First-principles data

scalar-relativistic Hartree-Fock gives the carbon–argon neutral-atom pair in isolation (lowest electronic state found, classical scattering, repulsive part of the potential, vs. center-of-mass energy) (remark: not checked against measurements) a σ_MT(E = 100 eV) of 2.10 Å², a σ_MT(E = 300 eV) of 1.12 Å², a σ_MT(E = 1000 eV) of 0.442 Å² and a σ_MT(E = 3000 eV) of 0.169 Å².
scalar-relativistic CCSD(T) gives the arsenic–technetium neutral-atom pair in isolation (lowest electronic state found, classical scattering, repulsive part of the potential, vs. center-of-mass energy) (remark: not checked against measurements; less sure, as one determinant describes the pair poorly) a σ_MT(E = 100 eV) of 4.44 Å², a σ_MT(E = 300 eV) of 2.81 Å², a σ_MT(E = 1000 eV) of 1.51 Å² and a σ_MT(E = 3000 eV) of 0.810 Å².
scalar-relativistic MP2 gives a pair of neutral Rh atoms in vacuum (lowest electronic state found, classical scattering, repulsive part of the potential, vs. center-of-mass energy) (remark: not checked against measurements; far from CCSD(T), as second order isn't enough) a σ_MT(E = 100 eV) of 4.53 Å² and a σ_MT(E = 300 eV) of 3.04 Å².
scalar-relativistic LDA predicts that the tellurium–xenon neutral-atom pair in isolation (lowest electronic state found, classical scattering, repulsive part of the potential, vs. center-of-mass energy) (remark: not checked against measurements) has a σ_MT(E = 100 eV) of 6.26 Å², a σ_MT(E = 300 eV) of 3.90 Å², a σ_MT(E = 1000 eV) of 2.16 Å² and a σ_MT(E = 3000 eV) of 1.14 Å².
scalar-relativistic LDA gives the helium–argon neutral-atom pair in isolation (lowest electronic state found, classical scattering, repulsive part of the potential, vs. center-of-mass energy) (remark: the same calculation in r2SCAN missed its lab check on noble gases' repulsion below 80 eV) a σ_MT(E = 100 eV) of 1.26 Å², a σ_MT(E = 300 eV) of 0.562 Å², a σ_MT(E = 1000 eV) of 0.190 Å² and a σ_MT(E = 3000 eV) of 0.0552 Å².
scalar-relativistic LDA gives the krypton–iridium neutral-atom pair in isolation (lowest electronic state found, classical scattering, repulsive part of the potential, vs. center-of-mass energy) (remark: not checked against measurements) a σ_MT(E = 100 eV) of 4.90 Å², a σ_MT(E = 300 eV) of 3.22 Å², a σ_MT(E = 1000 eV) of 1.85 Å² and a σ_MT(E = 3000 eV) of 1.02 Å².
scalar-relativistic PBE0 predicts that an isolated pair of neutral Be and Ge atoms (lowest electronic state found, classical scattering by the repulsive part of the potential, by centre-of-mass energy) (remark: not checked against measurements) has a σ_MT(E = 100 eV) of 1.92 Å², a σ_MT(E = 300 eV) of 1.00 Å², a σ_MT(E = 1000 eV) of 0.423 Å² and a σ_MT(E = 3000 eV) of 0.164 Å².
scalar-relativistic r2SCAN predicts that the carbon–molybdenum neutral-atom pair in isolation (lowest electronic state found, classical scattering, repulsive part of the potential, vs. center-of-mass energy) (remark: not checked against measurements) has a σ_MT(E = 100 eV) of 2.40 Å², a σ_MT(E = 300 eV) of 1.44 Å², a σ_MT(E = 1000 eV) of 0.678 Å² and a σ_MT(E = 3000 eV) of 0.297 Å².
scalar-relativistic CCSD(T) gives the vanadium–hafnium neutral-atom pair in isolation (lowest electronic state found, classical scattering, repulsive part of the potential, vs. center-of-mass energy) (remark: not checked against measurements; less sure, as one determinant describes the pair poorly) a σ_MT(E = 100 eV) of 3.91 Å², a σ_MT(E = 300 eV) of 2.54 Å², a σ_MT(E = 1000 eV) of 1.46 Å² and a σ_MT(E = 3000 eV) of 0.791 Å².
scalar-relativistic ωB97M-V gives the sodium–technetium neutral-atom pair in isolation (lowest electronic state found, classical scattering, repulsive part of the potential, vs. center-of-mass energy) (remark: not checked against measurements) a σ_MT(E = 100 eV) of 3.42 Å², a σ_MT(E = 300 eV) of 1.94 Å², a σ_MT(E = 1000 eV) of 0.960 Å² and a σ_MT(E = 3000 eV) of 0.453 Å².
scalar-relativistic CCSD(T) predicts that the strontium–tantalum neutral-atom pair in isolation (lowest electronic state found, classical scattering, repulsive part of the potential, vs. center-of-mass energy) (remark: not checked against measurements; less sure, as one determinant describes the pair poorly) has a σ_MT(E = 100 eV) of 5.10 Å², a σ_MT(E = 300 eV) of 3.25 Å² and a σ_MT(E = 1000 eV) of 1.83 Å².
scalar-relativistic PBE0 predicts that an isolated pair of neutral Co and Ru atoms (lowest electronic state found, classical scattering by the repulsive part of the potential, by centre-of-mass energy) (remark: not checked against measurements) has a σ_MT(E = 100 eV) of 3.64 Å², a σ_MT(E = 300 eV) of 2.37 Å², a σ_MT(E = 1000 eV) of 1.37 Å² and a σ_MT(E = 3000 eV) of 0.740 Å².
scalar-relativistic ωB97M-V gives an isolated pair of neutral Ni and Y atoms (lowest electronic state found, classical scattering by the repulsive part of the potential, by centre-of-mass energy) (remark: not checked against measurements) a σ_MT(E = 100 eV) of 3.66 Å², a σ_MT(E = 300 eV) of 2.36 Å², a σ_MT(E = 1000 eV) of 1.36 Å² and a σ_MT(E = 3000 eV) of 0.713 Å².
scalar-relativistic r2SCAN predicts that the calcium–indium neutral-atom pair in isolation (lowest electronic state found, classical scattering, repulsive part of the potential, vs. center-of-mass energy) (remark: not checked against measurements) has a σ_MT(E = 100 eV) of 4.55 Å², a σ_MT(E = 300 eV) of 2.67 Å², a σ_MT(E = 1000 eV) of 1.40 Å² and a σ_MT(E = 3000 eV) of 0.700 Å².
scalar-relativistic LDA predicts that a pair of neutral Tl atoms in vacuum (lowest electronic state found, classical scattering, repulsive part of the potential, vs. center-of-mass energy) (remark: not checked against measurements) has a σ_MT(E = 100 eV) of 6.26 Å², a σ_MT(E = 300 eV) of 4.19 Å², a σ_MT(E = 1000 eV) of 2.47 Å² and a σ_MT(E = 3000 eV) of 1.42 Å².
scalar-relativistic ωB97M-V predicts that an isolated pair of neutral Ar and Sc atoms (lowest electronic state found, classical scattering by the repulsive part of the potential, by centre-of-mass energy) (remark: not checked against measurements) has a σ_MT(E = 100 eV) of 3.61 Å², a σ_MT(E = 300 eV) of 2.01 Å², a σ_MT(E = 1000 eV) of 0.940 Å² and a σ_MT(E = 3000 eV) of 0.413 Å².
scalar-relativistic Hartree-Fock gives an isolated pair of neutral Ru and Pt atoms (lowest electronic state found, classical scattering by the repulsive part of the potential, by centre-of-mass energy) (remark: not checked against measurements) a σ_MT(E = 100 eV) of 5.04 Å², a σ_MT(E = 300 eV) of 3.37 Å², a σ_MT(E = 1000 eV) of 2.02 Å² and a σ_MT(E = 3000 eV) of 1.14 Å².
scalar-relativistic MP2 predicts that the silicon–cadmium neutral-atom pair in isolation (lowest electronic state found, classical scattering, repulsive part of the potential, vs. center-of-mass energy) (remark: not checked against measurements) has a σ_MT(E = 100 eV) of 3.76 Å², a σ_MT(E = 300 eV) of 2.33 Å², a σ_MT(E = 1000 eV) of 1.18 Å² and a σ_MT(E = 3000 eV) of 0.567 Å².
scalar-relativistic MP2 gives the iron–rhodium neutral-atom pair in isolation (lowest electronic state found, classical scattering, repulsive part of the potential, vs. center-of-mass energy) (remark: not checked against measurements; less sure, as one determinant describes the pair poorly; far from CCSD(T), as second order isn't enough) a σ_MT(E = 100 eV) of 3.62 Å², a σ_MT(E = 300 eV) of 2.39 Å², a σ_MT(E = 1000 eV) of 1.37 Å² and a σ_MT(E = 3000 eV) of 0.738 Å².
scalar-relativistic PBE0 predicts that an isolated pair of neutral F and Ga atoms (lowest electronic state found, classical scattering by the repulsive part of the potential, by centre-of-mass energy) (remark: not checked against measurements) has a σ_MT(E = 100 eV) of 2.50 Å², a σ_MT(E = 300 eV) of 1.46 Å², a σ_MT(E = 1000 eV) of 0.687 Å² and a σ_MT(E = 3000 eV) of 0.314 Å².
scalar-relativistic r2SCAN predicts that the neon–zirconium neutral-atom pair in isolation (lowest electronic state found, classical scattering, repulsive part of the potential, vs. center-of-mass energy) (remark: not checked against measurements) has a σ_MT(E = 100 eV) of 3.09 Å², a σ_MT(E = 300 eV) of 1.77 Å², a σ_MT(E = 1000 eV) of 0.896 Å² and a σ_MT(E = 3000 eV) of 0.407 Å².
scalar-relativistic LDA predicts that the aluminum–chromium neutral-atom pair in isolation (lowest electronic state found, classical scattering, repulsive part of the potential, vs. center-of-mass energy) (remark: not checked against measurements) has a σ_MT(E = 100 eV) of 2.99 Å², a σ_MT(E = 300 eV) of 1.72 Å², a σ_MT(E = 1000 eV) of 0.777 Å² and a σ_MT(E = 3000 eV) of 0.352 Å².
scalar-relativistic MP2 gives the vanadium–lanthanum neutral-atom pair in isolation (lowest electronic state found, classical scattering, repulsive part of the potential, vs. center-of-mass energy) (remark: not checked against measurements; less sure, as one determinant describes the pair poorly; far from CCSD(T), as second order isn't enough) a σ_MT(E = 100 eV) of 4.32 Å², a σ_MT(E = 300 eV) of 2.74 Å², a σ_MT(E = 1000 eV) of 1.47 Å² and a σ_MT(E = 3000 eV) of 0.774 Å².
scalar-relativistic ωB97M-V predicts that the lutetium–bismuth neutral-atom pair in isolation (lowest electronic state found, classical scattering, repulsive part of the potential, vs. center-of-mass energy) (remark: not checked against measurements) has a σ_MT(E = 100 eV) of 6.03 Å², a σ_MT(E = 300 eV) of 3.90 Å², a σ_MT(E = 1000 eV) of 2.27 Å² and a σ_MT(E = 3000 eV) of 1.32 Å².
scalar-relativistic ωB97M-V predicts that the yttrium–thallium neutral-atom pair in isolation (lowest electronic state found, classical scattering, repulsive part of the potential, vs. center-of-mass energy) (remark: not checked against measurements) has a σ_MT(E = 100 eV) of 5.65 Å², a σ_MT(E = 300 eV) of 3.56 Å², a σ_MT(E = 1000 eV) of 2.04 Å² and a σ_MT(E = 3000 eV) of 1.12 Å².
scalar-relativistic r2SCAN predicts that the iron–cadmium neutral-atom pair in isolation (lowest electronic state found, classical scattering, repulsive part of the potential, vs. center-of-mass energy) (remark: not checked against measurements) has a σ_MT(E = 100 eV) of 4.30 Å², a σ_MT(E = 300 eV) of 2.62 Å², a σ_MT(E = 1000 eV) of 1.41 Å² and a σ_MT(E = 3000 eV) of 0.763 Å².
scalar-relativistic r2SCAN predicts that the oxygen–manganese neutral-atom pair in isolation (lowest electronic state found, classical scattering, repulsive part of the potential, vs. center-of-mass energy) (remark: not checked against measurements) has a σ_MT(E = 100 eV) of 1.95 Å², a σ_MT(E = 300 eV) of 1.16 Å², a σ_MT(E = 1000 eV) of 0.582 Å² and a σ_MT(E = 3000 eV) of 0.247 Å².
scalar-relativistic LDA gives the sodium–tin neutral-atom pair in isolation (lowest electronic state found, classical scattering, repulsive part of the potential, vs. center-of-mass energy) (remark: not checked against measurements) a σ_MT(E = 100 eV) of 3.57 Å², a σ_MT(E = 300 eV) of 2.16 Å², a σ_MT(E = 1000 eV) of 1.05 Å² and a σ_MT(E = 3000 eV) of 0.500 Å².
scalar-relativistic MP2 gives the helium–zirconium neutral-atom pair in isolation (lowest electronic state found, classical scattering, repulsive part of the potential, vs. center-of-mass energy) (remark: not checked against measurements) a σ_MT(E = 100 eV) of 1.64 Å², a σ_MT(E = 300 eV) of 0.814 Å², a σ_MT(E = 1000 eV) of 0.314 Å² and a σ_MT(E = 3000 eV) of 0.108 Å².
scalar-relativistic ωB97M-V predicts that an isolated pair of neutral Li and Ru atoms (lowest electronic state found, classical scattering by the repulsive part of the potential, by centre-of-mass energy) (remark: not checked against measurements) has a σ_MT(E = 100 eV) of 1.89 Å², a σ_MT(E = 300 eV) of 1.01 Å², a σ_MT(E = 1000 eV) of 0.444 Å² and a σ_MT(E = 3000 eV) of 0.173 Å².
scalar-relativistic r2SCAN predicts that the nitrogen–silicon neutral-atom pair in isolation (lowest electronic state found, classical scattering, repulsive part of the potential, vs. center-of-mass energy) (remark: not checked against measurements) has a σ_MT(E = 100 eV) of 1.96 Å², a σ_MT(E = 300 eV) of 0.980 Å² and a σ_MT(E = 1000 eV) of 0.410 Å².
scalar-relativistic ωB97M-V predicts that the technetium–barium neutral-atom pair in isolation (lowest electronic state found, classical scattering, repulsive part of the potential, vs. center-of-mass energy) (remark: not checked against measurements) has a σ_MT(E = 100 eV) of 5.32 Å², a σ_MT(E = 300 eV) of 3.51 Å², a σ_MT(E = 1000 eV) of 1.97 Å² and a σ_MT(E = 3000 eV) of 1.07 Å².